Within LAK ΔSCF on r2SCAN geometries, the metal atom (of those within 4 Å) whose 1s level changes most at an O vacancy (charge +2) in amorphous In-Ga-Zn oxide (In:Ga:Zn = 1:2:1) (remark: not checked against measurements; a learned potential made the glass; some sites include a lasting rearrangement of the glass) is found to have a 1-standard-deviation spread of the Ga 2p XPS chemical shift over the 7 sites at which that atom is gallium of 0.33 eV, a 1-standard-deviation spread of the In 3d XPS chemical shift over the 4 sites at which that atom is indium of 0.43 eV and a 1-standard-deviation spread of the Zn 2p XPS chemical shift over the 5 sites at which that atom is zinc of 0.47 eV.
Within B2GP-PLYP-D3(BJ)//ωB97X-D3(BJ), the gas-phase dissociative ionization e⁻ + ZnMe(OPh) → Zn(OPh)⁺ + CH3 + 2 e⁻ (remark: not checked against measurements; a ground state's spin is unsure) is found to have a 0 K thermochemical threshold energy of 10.79 eV.
Within PBE0-D3(BJ)//ωB97X-D3(BJ), the gas-phase electron-impact dissociative ionization e + TiF2 → TiF⁺ + F + 2e (remark: not checked against measurements) is found to have a 0 K thermochemical threshold energy of 13.26 eV.
Within CCSD(T)//ωB97X-D3(BJ), the gas-phase ion-pair formation e⁻ + IrMeF2 → IrF2⁻ + CH3⁺ + e⁻ (remark: not checked against measurements) is found to have a 0 K thermochemical threshold energy of 9.57 eV.
The reaction OH* + EtSH → SEt* + H2O (surface group's replacement) on monoclinic ZrO2(-111) ALD starting surface with 4.5 bridging hydroxyls (OH) per nm² (1.33 nm² cell) was studied in r2SCAN+rVV10 (remark: not checked against measurements; the product isn't quite the equation's), where its reaction energy with both reactants and products at infinite separation equals -0.20 eV, its reaction energy ΔE, separated reactants → adsorbed products (before desorption) equals -1.29 eV and its energy required to desorb the gaseous product equals 1.09 eV.
Within optB88-vdW on rev-vdW-DF2 geometries, an ordered monolayer of the amine C18H39N (R-NH2 → RNH2*, R = octadecyl) on adsorbate-free α-Al2O3(0001) (5.11 molecules per nm², 1 per cell) (remark: not checked against measurements) is found to have a grafting energy per molecule from the vapour onto the ungrafted surface (favourable when negative) of -3.51 eV.
Mo at an interstitial site (Mo_i) in monoclinic hafnia (P2_1/c) (net spin 0 μB at charge +6 and 1 μB at charge +5) was studied in HISS (remark: an unsure charge correction), where its total mass-weighted distortion ΔQ (+6/+5) equals 2.20 amu^½ Å and its largest atomic displacement between the +6 and +5 charge states equals 0.10 Å.
Within HSE06 + a hydrogenic model with r2SCAN's band mass, Ge incorporated on the Ga sublattice (GeGa) in beta-gallium(III) oxide (C2/m) (on the 4i site with 4 O neighbours at a mean 1.85 Å) (remark: the host's gap may be too narrow; this method missed its lab check) is found to have a (+1/0) CTL above the VBM of 4.19 eV and a (+1/0) CTL below the CBM of 0.03 eV. When Ga2O3 (β, C2/m) is measured, the defect level below the conduction band is 30 meV, or 0.03 eV (for Ge, donor, low donor concentration limit, approximate, temperature-dependent Hall effect) and the defect level below the conduction band is 30 meV (for Ge, donor, Ga site, temperature-dependent Hall effect).
Within r2SCAN+rVV10, an inhibitor layer of tris(dimethylamino)(methyl)silane (bound by SiMe(NMe2)3 → SiC7H20N3* + ½ H2) on clean Cu(111) (1.48 nm² cell, 0.7 molecules per nm²) (remark: this layer may not form) is found to have a mean d(C-Cu) of the bonds to the surface of 2.22 Å, a mean d(N-Cu) of the bonds to the surface of 2.20 Å, a Bader charge of the largest adsorbed moiety of a molecule, averaged over the molecules of -0.23 e and a change in the cell's dipole moment from the uninhibited surface (positive if its positive end points outward) of 1.10 e Å.
An O atom (of a hydroxyl; neighbours Ga at 1.94 Å (which has 5 O), Zn at 2.00 Å (4 O); H at 0.969 Å; 0.97 Å from the defect) at interstitial H (charge -1; as a hydroxyl; nearest metals Ga at 2.4 Å, Zn at 2.5 Å, In at 3.1 Å, Ga at 3.4 Å and Zn at 3.7 Å) in amorphous In-Ga-Zn oxide (In:Ga:Zn = 1:3:2) was studied in r2SCAN ΔSCF (remark: a learned potential made the glass; it may ionize in a larger cell; metals trap two of the electrons, and in HSE06 such forms are almost never as stable as charge +1; without the cell's charged background, about 0.2 eV higher per unit of positive charge), where its O 1s core-level binding energy shift relative to the O average in the defect-free film equals 1.13 eV.
Within TASK, an O vacancy with added N near the interface of amorphous Al2O3 on amorphous InGaZn4O7 (5.2 Å into the amorphous Al2O3 from interface 1) (remark: one site in one model; the same calculation in HSE06 missed its lab check) is found to have an E_t − E_v (+1/-1), a-InGaZn4O7 of 1.07 eV.
The reaction C6H12BO3* + H* → C6H13BO3 at a full inhibitor layer of pinacolborane (bound by HBpin + H* → BC6H12O2* + H2; 2.8 per nm²) on a-SiO2 with a surface OH coverage of 4.1 per nm² (1.45 nm² cell) was studied in transition-state theory on r2SCAN+rVV10 (remark: this method missed its lab check on layers' densities and losses; one patch of a glass that a learned potential made; the reference surface relaxed to a lower form; the slab has a lower form), where its 250 °C desorption rate constant of the gaseous product, as log10(k/s⁻¹) equals 11.3.
Within r2SCAN on HSE06 geometries, the Au-F pair (Au_Si–F_i) in silicon (Si) (charge -1, spin 1/2, about Cs symmetry, nucleus: Si with 4 Si at 2.34 to 2.36 Å, 7.75 Å from the atom with the most spin, mean of 2 alike) (remark: sensitive to the k-mesh) is found to have a site spin magnetisation (Voronoi-cell integration) of 0.019 electrons.
Within LAK + Boltzmann transport with a constant mean free path, YPtGe (Pnma) (r2SCAN structure, axes b < a < c) (remark: the same calculation in r2SCAN missed its lab check; so anisotropic that a polycrystal's value can lie far from the mean) is found to have an apparent carrier density 1/(e·abs(⟨R_H⟩)) at 295 K of 2.67 ×10²² cm⁻³ and a μ_H/λ at 295 K (mean free path λ in nm) of 1.33 cm2/V·s.
Within hybrid DFT (HSE06), O at an interstitial site (O_i) in aluminum nitride (AlN) (charge -1, spin 1/2, about Cs symmetry, nucleus: Al with 4 N at 1.91 to 1.96 Å and 1 O at 1.95 Å, 1.91 Å from the atom with the most spin, mean of 2 alike) (remark: this charge is never the stable one; the isotropic part lacks core polarization) is found to have an isotropic component of the aluminum-27 hyperfine interaction of -11.8 MHz and a b(²⁷Al) = (A_∥ − A_iso)/2 of 2.37 MHz.
Within PBEsol on r2SCAN+rVV10 geometries, a rutile cell of 8 TiO2 formula units in which germanium replaces 1 of the titanium atoms ((110) film clamped to the lattice of SnO2, space group P1, the ideal rutile cell's axes a ≤ b) (remark: this method missed its lab check; for one orientation of the dopants) is found to have a clamped-ion permittivity ε_∞,a of 6.45, an ε^∞_bb of 6.48 and a clamped-ion dielectric constant in the c direction of 7.15.